Calculated properties

Task: estimate the BEEF-vdW result for the (010) surface of Sn2Te5 (C2/m, #12) (8.6 Å film).
Answer: ionization potential (IP) 4.95 eV

Q: What does r2SCAN+D3(BJ) give for a Cl-on-O substitution in Sc2AsO (R-3m, #166) (14.3% Cl)?
A: The D(E) averaged from about 0.4 eV below to about 0.4 eV above E_F is 0.353 states/eV per atom.

Q: What does r²SCAN give for a film, in (110) orientation, of V5Cr3 (about 8 Å thick, with Ti for the outermost Cr)?
A: The electron work function is 4.72 eV.

Task: estimate the r2SCAN+SOC result for the (010) surface of La6GeSe5 (C2/m, #12) (19.3 Å film) (remark: doubtful: it includes the strain energy of another functional's geometry).
Answer: surface formation energy 0.86 J m-2

Q: What does v2-sregTM give for the (110) surface of La2NiGa6 (Fm-3m, #225) (12.5 Å film)?
A: The D(E) averaged from about 0.2 eV below to about 0.2 eV above E_F is 0.508 states/eV per atom.

Q: What does r²SCAN give for BaPd2SnSb (P2_1/m, #11)?
A: The a is 4.724 Å, the b-axis length is 4.706 Å, the c-axis length is 10.95 Å, the mass per unit volume is 8.056 g/cc, the average nearest-neighbor distance is 2.850 Å and the lattice angle β of the conventional cell is 90.71 degrees.

Task: estimate the HSE result for the (110) surface of MgSO4 (I41/amd) (11.6 Å film).
Answer: electron affinity χ 2.08 eV

Task: estimate the HISS result for the (001) surface of RuPS (P2_1/c, #14) (10.8 Å film).
Answer: electron affinity χ 4.72 eV

Q: What does rVV10 give for a S-on-Te substitution in PtTe (R-3m, #166) (1 in 14)?
A: The energy of substitution is 0.07 eV.

Task: estimate the MACE-MPA-0 (machine-learned potential) result for a neutral Al-on-B antisite in Ga2AlBAs4 (Cm, #8) (48-atom cell, from the pure elements).
Answer: energy of formation -2.03 eV

Task: estimate the HSE result for a neutral Sn interstitial in Y4InSnC2 (P-6m2) (32-atom cell).
Answer: D(E) averaged from about 0.4 eV below to about 0.4 eV above E_F 0.283 states/eV per atom

Q: What does MACE-MPA-0 (machine-learned potential) give for La2Mn2Rh3B4 (Fmmm, #69)?
A: The E_form is -0.48 eV/atom.

Task: estimate the r2SCAN+D3(BJ) result for a sheet of InSiS3 (P-31m) (1 layer).
Answer: E_form -0.74 eV/atom

Q: What does r²SCAN give for F substituting for O in LaOH (F-43m) (1 in 8)?
A: The a is 5.693 Å, the average distance from the impurity site to the 4 nearest atoms is 2.549 Å and the volumetric strain based on volume per atom is 1.036 %.

Task: estimate the v2-sregTM result for the (110) surface of TaNb2Mo3 (P4/mmm) (9.0 Å film).
Answer: electron work function 4.57 eV

Q: What does HSEsol give for a neutral missing Ca atom in a sheet of Ca2PbBr6 (27-atom cell)?
A: The ionization potential (IP) is 7.75 eV.